Compound & Space group & Method & Net magnetic moment [μB/atom] \\
\hline
CuSe2 & R-3m & r²SCAN & 0.00 \\
InSb2S4Cl & C2/m, monoclinic & HSE06+D3 & 0.00 \\
La3Ge3Cl2 & C2/m & r2SCAN+rVV10 & 0.00 \\
RbSn3As3 & Pnma, orthorhombic & r2SCAN+rVV10 & 0.00 \\